Calculated properties

Task: estimate the HSE06 result for Tm(OH)2Cl (space group Pnma) (remark: 4f levels left out).
Answer: calculated lowest direct bandgap 6.31 eV